Within EAM (force field), Ti4MoPt (P4/mmm) is found to have a maximum phonon frequency at Γ (simulation cell) of 289.3 cm⁻¹.
Within DFT-r2SCAN, AlGaN2 (P-4m2) (3 + 3 superlattice) is found to have a mass density of 4.744 g/cm^3, a mean distance to the closest neighbouring atom of 1.915 Å, a cell parameter a of 3.140 Å, a c-axis lattice parameter of 13.29 Å, an average distance from Al to its 4 nearest neighbors of 1.897 Å and an average distance from Ga to its 4 nearest neighbors of 1.945 Å.